Within DFT-LDA, ordered Sn0.375Ge0.625 (I-42m) (remark: doubtful: it includes the strain energy of another functional's geometry) is found to have an energy of mixing from Sn and Ge in the I41/amd structure of 34.28 meV/atom.